Simulation summary

CaY8 (I4/mmm) was studied in DFT (PBEsol), where its bulk modulus equals 38 GPa.
Within MEAM (force field), MnFe₂Ni (P6̄m2) is found to have a bulk modulus of 167 GPa.